TiW4C5 in R-3m was studied in r2SCAN, where its net magnetic moment μ equals 0.00 μB per atom.